compound, case, functional, remark, "ΔE_B(O 1s, initial state) with respect to the pristine-film O average [eV]", change in the atom's initial-state O 1s binding energy on introducing the defect [eV]
amorphous Ga-Zn-O with Ga:Zn = 1:1, "O atom (bonded to 1 Ga and 2 Zn; 2.97 Å from the defect) at interstitial H (charge +1; as a hydroxyl; nearest metals Ga at 2.4 Å, Ga at 2.4 Å, Zn at 2.5 Å, Zn at 2.6 Å and Zn at 2.9 Å)", r²SCAN, "not checked against measurements; a learned potential made the glass; without the cell's charged background, about 0.2 eV higher per unit of positive charge; with the core hole its sign may differ", 0.25, 0.11
"In-Ga-Zn oxide (amorphous, 3:2:1 metal atomic ratio)", "O atom (of a hydroxyl; neighbours Ga at 1.91 Å (which has 4 O), In at 2.34 Å (6 O); H at 0.972 Å; 0.97 Å from the defect) at an O vacancy holding two H (charge +2; as one H on metal and a hydroxyl; the missing O was bonded to 2 In and 1 Ga; nearest metals In at 2.0 Å, In at 2.1 Å, Ga at 2.8 Å, Ga at 3.0 Å and Ga at 3.4 Å)", r²SCAN, "not checked against measurements; a learned potential made the glass; without the cell's charged background, about 0.2 eV higher per unit of positive charge; with the core hole its sign may differ", 1.28, 1.32
amorphous In-Zn-O with In:Zn = 1:2, "O atom (bonded to 1 In and 3 Zn; 3.09 Å from the defect) at an O vacancy holding two H (charge 0; as two H on metals; the missing O was bonded to 2 In and 2 Zn; nearest metals Zn at 1.9 Å, In at 2.4 Å, Zn at 2.6 Å, In at 2.8 Å and Zn at 3.0 Å)", r²SCAN, not checked against measurements; a learned potential made the glass; with the core hole its sign may differ, 0.27, 0.02
reduced-density amorphous InGaZnO4 (ρ = 4.75 g cm⁻³), "O atom (bonded to 1 In, 1 Ga and 2 Zn; 2.62 Å from the defect) at an O vacancy holding two H (charge 0; as two H on metals; the missing O was bonded to 2 In, 1 Ga and 1 Zn; nearest metals In at 2.0 Å, Ga at 2.3 Å, Zn at 2.6 Å, In at 2.6 Å and Zn at 3.5 Å)", r²SCAN, not checked against measurements; a learned potential made the glass; includes a lasting rearrangement of the glass; with the core hole its sign may differ, 0.65, 0.34
"In-Ga-Zn oxide (amorphous, 1:1:2 metal atomic ratio)", "O atom (bonded to 1 In, 1 Ga and 2 Zn; 3.81 Å from the defect) at interstitial H (charge -1; as a hydroxyl; nearest metals Zn at 2.4 Å, Zn at 2.5 Å, Zn at 2.6 Å, Zn at 2.7 Å and In at 2.8 Å)", r²SCAN, "not checked against measurements; a learned potential made the glass; it may ionize in a larger cell; metals trap two of the electrons, and in HSE06 such forms are almost never as stable as charge +1; without the cell's charged background, about 0.2 eV higher per unit of positive charge; with the core hole its sign may differ", 0.79, 0.07
"In-Ga-Zn oxide (amorphous, 3:1:2 metal atomic ratio)", "O atom (bonded to 1 In and 2 Zn; 2.71 Å from the defect) at an O vacancy holding one H (charge -1; as H on metal; the missing O was bonded to 3 In and 1 Ga; nearest metals In at 2.0 Å, Ga at 2.1 Å, In at 2.2 Å, In at 2.2 Å and Zn at 3.3 Å)", r²SCAN, "not checked against measurements; a learned potential made the glass; it may ionize in a larger cell; metals trap two of the electrons, and in HSE06 such forms are almost never as stable as charge +1; without the cell's charged background, about 0.2 eV higher per unit of positive charge; with the core hole its sign may differ", -0.32, 0.00
"In-Ga-Zn oxide (amorphous, 5:1:3 metal atomic ratio)", "O atom (bonded to 2 Ga and 2 Zn; 3.05 Å from the defect) at an O vacancy (charge 0; the missing O was bonded to 3 In and 1 Zn; nearest metals Zn at 1.7 Å, In at 2.0 Å, In at 2.2 Å, In at 2.8 Å and Zn at 3.0 Å)", r²SCAN, not checked against measurements; a learned potential made the glass; it may ionize in a larger cell; with the core hole its sign may differ, 0.29, -0.11
amorphous In-Zn-O with In:Zn = 5:1, "O atom (bonded to 3 In and 1 Zn; 3.52 Å from the defect) at interstitial H (charge -1; as H on metal; nearest metals Zn at 1.7 Å, In at 1.9 Å, In at 2.3 Å, In at 3.1 Å and In at 3.4 Å)", r²SCAN, "not checked against measurements; a learned potential made the glass; usually not the lowest form at this charge; without the cell's charged background, about 0.2 eV higher per unit of positive charge; with the core hole its sign may differ", 0.08, -0.08